tetragonal La2CuZnAs2O2 in P-4m2; r2SCAN; vibrational free energy (50 K) 35 meV/atom; vibrational free energy (100 K) 31 meV/atom; vibrational free energy (200 K) 12 meV/atom; vibrational free energy (298 K) -17 meV/atom; vibrational free energy (600 K) -149 meV/atom; vibrational free energy (1000 K) -382 meV/atom
cubic Mg4P6ON12 in I-43m, p-type carriers; r2SCAN with spin–orbit coupling; highest power factor over relaxation time (300 K) 26 ×10¹⁰ W/(m K² s); highest power factor over relaxation time (600 K) 33 ×10¹⁰ W/(m K² s); highest power factor over relaxation time (900 K) 33 ×10¹⁰ W/(m K² s)
lapieite (CuNiSbS3), p-type carriers; HSE06 with spin–orbit coupling; Seebeck coefficient at 300 K (doping 1e+18 per cm³) 577 μV/K; Seebeck coefficient at 300 K (doping 1e+19 per cm³) 380 μV/K; Seebeck coefficient at 300 K (doping 1e+20 per cm³) 193 μV/K; Seebeck coefficient at 300 K (doping 1e+21 per cm³) 74 μV/K
SrBi2Te4 in R-3m; r2SCAN+rVV10; energy of formation -0.74 eV per atom